Calculations on an F atom (bonded to Si of the surface; F-surface Si 1.57 Å) of reacted MoF6 (split into F3Mo (on N) and 3 × F (on Si)) on beta-Si3N4 (0001) (clean surface) (coverage = 0.67/nm2) with PBEsol ΔSCF on r²SCAN+rVV10 geometries (remark: not checked against measurements; the surface is metastable, as it has a lower form; other products may be lower) yield a core-level F 1s binding-energy shift (relative to F bonded to Mo in gaseous MoF6) of -1.46 eV. Calculations on the reaction Si-CH3 + CH3OH → Si-OCH3 + CH4 of one molecule with one Si-CH3 bond in p-OSG (SiCOH) with 2 CH3 per 3 Si (cell composition Si27C18O45H54) (one representative site, d(Si–C) = 1.84 Å, attacked Si bound to 3 O + 1 C, leaving C to 3 H + 1 Si, ∠Si–C–X = 111°, 111°, 111°) with PBE0-D3(BJ) on r²SCAN+rVV10 geometries (remark: not checked against measurements; the glass is a bond-switching model) yield an energy of the molecule beside the bond before it reacts (relative to the free gas and the empty glass) of -0.47 eV. With ωB97M-V//ωB97X-D3(BJ), we obtain for the gas-phase dissociative ionization e⁻ + BMe2(OPh) → BMe(OPh) + CH3⁺ + 2 e⁻ (remark: not checked against measurements) a thermochemical threshold energy at 0 K of 14.27 eV. With r2SCAN, we obtain for an In atom (bonded to 5 O and 1 H; to 6 O without the defect; 2.23 Å from the defect) at an O vacancy holding two H (charge +2; as one H on metal and a hydroxyl; the missing O was bonded to 3 In and 1 Ga; nearest metals In at 2.1 Å, In at 2.2 Å, Ga at 2.4 Å, In at 2.4 Å and Ga at 3.7 Å) in amorphous oxide with a metal composition of In:Ga:Zn = 3:2:1 (remark: not checked against measurements; a learned potential made the glass; without the cell's charged background, about 0.2 eV higher per unit of positive charge; with the core hole its sign may differ) an initial-state In 1s binding-energy shift (relative to its element's mean in the defect-free film) of -0.17 eV and an initial-state In 1s binding-energy shift (relative to the same atom without the defect) of 0.51 eV. With PBEsol on r²SCAN geometries, we obtain for dissolved Al in TiSi2 (Cmcm) (rich limits set by the pure elements or spontaneous vacancies, ignoring other compounds) (remark: the same calculation in r2SCAN missed its lab check) an equilibrium activation energy of diffusion by Si vacancies, from its most stable site (Ti-rich) of 0.82 eV and an equilibrium activation energy of diffusion by Si vacancies, from its most stable site (Si-rich) of 1.83 eV. With HSE06 on r²SCAN geometries, we obtain for 4H-SiC (P63mc) with Mn on 1.56% of the Si sites (7.6×10²⁰ cm⁻³) (periodic array of neutral dopants, site beside 4 C (quasi-cubic), at the undoped r2SCAN lattice, site symmetry 3m, no spin-orbit coupling) (remark: not checked against measurements; another form is close in energy, and other methods may prefer it) a share of the conduction band edge on Mn of 8.6 % and a spin splitting of the conduction band edge (minority minus majority) of -0.099 eV. With r²SCAN+rVV10 on rev-vdW-DF2 geometries, we obtain for an ordered monolayer of the carboxylic acid C12H25NO2 (R-COOH → RCOO* + H*, R = 11-aminoundecyl, H* on a surface anion) on bare (-111) surface of the monoclinic polymorph of HfO2 (remark: this kind of calculation missed its lab check) a packing density with the lowest energy per molecule (out of 2.29 and 4.58) of 2.29 molecules/nm². Calculations on the reaction HI(g) → I(surface) + 1/2 H2(g) on I adsorbed on clean Ru(10-10), coverage 13.1 nm⁻² (in-plane supercell area: 0.92 nm2) with rev-vdW-DF2//r²SCAN+rVV10 (remark: r2SCAN+rVV10 missed its lab check; a rebuilt layer, which a real surface needn't reach; its electronic state is in doubt; r2SCAN+rVV10's magnetism here may be an artefact) yield a mean reaction energy (from zero up to this coverage) of -1.20 eV. With optB88-vdW//rev-vdW-DF2, we obtain for Al(acac)(CH3)2* → Al(CH3)2* + acac* on Co(0001) (acac: acetylacetonate) (remark: this method puts whole depositions too far uphill) a reaction energy (each species adsorbed separately) of 0.84 eV. Calculations on P6_3mc AlN with a substitutional Ge_Al concentration of 6.7×10²⁰ cm⁻³ (1.39% of Al sites) (periodic dopants in charge state q = 0, undoped lattice parameters from r2SCAN, w/o SOC) with LAK on r²SCAN geometries (remark: not checked against measurements) yield a calculated mean energy of the minority-spin impurity band in the gap (above the valence band edge) of 5.14 eV, a calculated bottom of the minority-spin impurity band in the gap (above the valence band edge) of 4.93 eV, a calculated top of the minority-spin impurity band in the gap (above the valence band edge) of 5.21 eV, a filling of the minority-spin impurity band in the gap of 0.0 %, a share on Ge of the minority-spin impurity band in the gap of 34 % and a share on Ge's neighbors of the minority-spin impurity band in the gap of 45 %. With HSE06, we obtain for Be at the As position in arsenic triselenide (C2/m) (at the 4i position with 6 Se nearest neighbours at 2.68 Å on average) (remark: this method missed its lab check) a transition level above valence band (+1/-1) of 0.21 eV and a transition level below conduction band (+1/-1) of 0.81 eV. Calculations on the PtSSe-on-GaS bilayer, AbbA AcB stacked, with the PtSSe layer ordered Se-Pt-S upward (stacking written from the bottom layer up, anion sites capitalized, lattice mismatch fully accommodated by strain) with optB86b-vdW (remark: not checked against measurements; sensitive to the choice of valence shells) yield an energy relative to AbbA BaC stacking of 66.69 meV per unit cell and an interlayer spacing between the facing atomic planes of 3.758 Å.